GaMoTi2 in Fm-3m by linear response in PBEsol -> total EPC strength 0.33
LiCaPd2Sb2 in P-3m1 by linear response in PBEsol -> total EPC strength 0.84
PdNaTe in F-43m by linear response in r2SCAN -> total EPC strength 0.55
Be2TiHf in Fm-3m by linear response in PBEsol -> total EPC strength 0.13